| formula | symmetry | functional | result | experiment |
|---|---|---|---|---|
| ordered RuGe0.75Si0.25 | R3 | DFT (r2SCAN) | density 9.65 g/cc; signed distance to the hull of all other phases (positive above) 16 meV atom⁻¹; cohesive energy (E_coh) 5.54 eV atom⁻¹ | - |
| Pd5As2Se8 | C2/c | r2SCAN+rVV10 | density 6.75 g/cc; signed distance to the hull of all other phases (positive above) 32 meV atom⁻¹; cohesive energy (E_coh) 3.65 eV atom⁻¹ | - |
| tetragonal tin monophosphide | - | DFT (PBEsol) | density 5.74 g/cc; signed distance to the hull of all other phases (positive above) 12 meV atom⁻¹; DOS at the Fermi level 0.25 per eV per atom | density 5.68 g/cm³ (GeP type, tetragonal, high-pressure phase quenched to ambient, powder X-ray diffraction) |
| Li2BiSbS4 | R-3m | r2SCAN+rVV10 | density 4.75 g/cc; signed distance to the hull of all other phases (positive above) 24 meV atom⁻¹; cohesive energy (E_coh) 3.40 eV atom⁻¹ | - |
| Hf3Ir4Al | P4/mmm | DFT (PBEsol) | density 17.14 g/cc; signed distance to the hull of all other phases (positive above) 20 meV atom⁻¹; DOS at the Fermi level 0.39 per eV per atom | - |
| SrIr2P2 | P3_221 | DFT (r2SCAN) | density 9.54 g/cc; signed distance to the hull of all other phases (positive above) -100 meV atom⁻¹; cohesive energy (E_coh) 5.60 eV atom⁻¹ | - |
| BeGeP2 | Pna21 | DFT (r2SCAN) | density 3.40 g/cc; signed distance to the hull of all other phases (positive above) 13 meV atom⁻¹; cohesive energy (E_coh) 3.94 eV atom⁻¹ | - |
| C1b MnCoSb | - | DFT (r2SCAN) | density 7.84 g/cc; signed distance to the hull of all other phases (positive above) 48 meV atom⁻¹; cohesive energy (E_coh) 3.64 eV atom⁻¹; DOS at the Fermi level 0.68 per eV per atom | - |
| K3Ca2Mo2O8(AsO4) | C2/c | DFT (r2SCAN) | density 3.26 g/cc; signed distance to the hull of all other phases (positive above) 5 meV atom⁻¹; cohesive energy (E_coh) 5.17 eV atom⁻¹ | - |
| Cu2CdTiS4 | Pc | DFT (r2SCAN) | density 4.29 g/cc; cohesive energy (E_coh) 4.03 eV atom⁻¹ | - |
| Sc4GeS3 | I4/mmm | DFT (r2SCAN) | density 3.90 g/cc; signed distance to the hull of all other phases (positive above) -6 meV atom⁻¹; cohesive energy (E_coh) 5.46 eV atom⁻¹; DOS at the Fermi level 0.37 per eV per atom | - |
| YZnSi | P6_3/mmc | DFT (r2SCAN) | density 5.17 g/cc; signed distance to the hull of all other phases (positive above) 8 meV atom⁻¹; cohesive energy (E_coh) 4.14 eV atom⁻¹; DOS at the Fermi level 0.44 per eV per atom | - |
| niobium(IV) telluride | C2/m | DFT (r2SCAN) | density 7.00 g/cc; signed distance to the hull of all other phases (positive above) 38 meV atom⁻¹; cohesive energy (E_coh) 4.17 eV atom⁻¹; DOS at the Fermi level 0.53 per eV per atom | NbTe2 (hexagonal): density 7.62 g/cm³ |
| NaN3 | Pa-3 | DFT (r2SCAN) | density 1.97 g/cc; signed distance to the hull of all other phases (positive above) 22 meV atom⁻¹; cohesive energy (E_coh) 3.97 eV atom⁻¹ | NaN3 (R-3m): density 1.85 g/cm³ (298 K) |
| MgZn2P2 | P-3m1 | DFT (r2SCAN) | density 4.17 g/cc; signed distance to the hull of all other phases (positive above) -28 meV atom⁻¹; cohesive energy (E_coh) 2.77 eV atom⁻¹ | - |
| SrSnV2WO11 | Cc | DFT (r2SCAN) | density 4.75 g/cc; signed distance to the hull of all other phases (positive above) 14 meV atom⁻¹; cohesive energy (E_coh) 5.86 eV atom⁻¹ | - |
| TiMoSb3 | P-4c2 | DFT (r2SCAN) | density 8.02 g/cc; signed distance to the hull of all other phases (positive above) 104 meV atom⁻¹; cohesive energy (E_coh) 3.74 eV atom⁻¹; DOS at the Fermi level 0.60 per eV per atom | - |
| Sr3CuO5 | P2/m | r2SCAN+U | density 5.24 g/cc | - |
| K2InGaS4 | C2/c | DFT (r2SCAN) | density 3.04 g/cc; signed distance to the hull of all other phases (positive above) 2 meV atom⁻¹; cohesive energy (E_coh) 3.55 eV atom⁻¹ | - |
| Ga2GeO5 | P2/m | DFT (r2SCAN) | density 5.79 g/cc; signed distance to the hull of all other phases (positive above) 9 meV atom⁻¹; cohesive energy (E_coh) 4.95 eV atom⁻¹ | Ga2GeO5 (Pnnm): density 4.98 g/cm³ |
| LaGaN2 | P3_121 | DFT (r2SCAN) | density 6.46 g/cc; signed distance to the hull of all other phases (positive above) 27 meV atom⁻¹; cohesive energy (E_coh) 5.17 eV atom⁻¹ | - |
| Co2Al2Si | P-3m1 | DFT (r2SCAN) | density 5.24 g/cc; signed distance to the hull of all other phases (positive above) 31 meV atom⁻¹; cohesive energy (E_coh) 4.71 eV atom⁻¹; DOS at the Fermi level 0.59 per eV per atom | - |
| Al3BS6 | Pc | DFT (r2SCAN) | density 2.34 g/cc; cohesive energy (E_coh) 4.47 eV atom⁻¹ | - |
| ScGeTe3 | R-3 | DFT (r2SCAN) | density 5.10 g/cc; cohesive energy (E_coh) 3.72 eV atom⁻¹ | - |
| Ga2BAsS2 | P3m1 | r2SCAN+rVV10 | density 4.29 g/cc; signed distance to the hull of all other phases (positive above) 74 meV atom⁻¹; cohesive energy (E_coh) 4.12 eV atom⁻¹ | - |
| delafossite AgCrO2 | R-3m | DFT (r2SCAN) | density 6.70 g/cc; signed distance to the hull of all other phases (positive above) -30 meV atom⁻¹; cohesive energy (E_coh) 4.68 eV atom⁻¹ | density 6.63 g/cm³ (delafossite type) |
| AgHg2GaTe4 | Pmn2_1 | r2SCAN+rVV10 | density 6.98 g/cc; signed distance to the hull of all other phases (positive above) 6 meV atom⁻¹; cohesive energy (E_coh) 2.44 eV atom⁻¹ | - |
| Ti3TaN4 | Pm-3m | DFT (PBEsol) | density 8.21 g/cc; signed distance to the hull of all other phases (positive above) 44 meV atom⁻¹; DOS at the Fermi level 0.42 per eV per atom | - |
| ordered Sc0.25Al0.75N | Pmn2_1 | DFT (r2SCAN) | density 3.35 g/cc; signed distance to the hull of all other phases (positive above) 112 meV atom⁻¹; cohesive energy (E_coh) 5.90 eV atom⁻¹ | - |
| ScWC2 | R-3m | DFT (r2SCAN) | density 9.46 g/cc; cohesive energy (E_coh) 7.28 eV atom⁻¹; DOS at the Fermi level 0.401 per eV per atom | - |
| Y2SiO4(CO3) | P-1 | DFT (r2SCAN) | density 4.36 g/cc; signed distance to the hull of all other phases (positive above) -25 meV atom⁻¹; cohesive energy (E_coh) 6.79 eV atom⁻¹ | density 4.47 g/cm³ (iimoriite-(Y), measured specific gravity, natural mineral) |
| ordered Mg0.75Zn0.25Sb2 | C222 | r2SCAN+rVV10 | density 5.16 g/cc; signed distance to the hull of all other phases (positive above) 43 meV atom⁻¹; cohesive energy (E_coh) 2.63 eV atom⁻¹ | - |